HSE06 ΔSCF on r2SCAN+rVV10 geometries gives a Hf atom (in C7H12HfNO; bonded to O, N and 5 C, and to 2 O of the surface) of the adsorbed product of the step O-Hf(C5H5)(NMe2)2* + H2O → O-Hf(C5H5)(NMe2)(OH)* + HNMe2 (earlier: HfCp(NMe2)3 binds at O-H and loses NMe2 as HNMe2) on HfO2(-111) (monoclinic, hydroxylated, 2.3 terminal OH nm⁻² + 2.3 bridging OH nm⁻²) (θ = 0.76 nm⁻²) (remark: not checked against measurements; the product may have lower forms; less sure for a transition metal in a compound) a Hf 4f7/2 XPS chemical shift relative to hafnium bonded to 3 N and 5 C in gaseous cyclopentadienyl tris(dimethylamino)hafnium of 0.77 eV.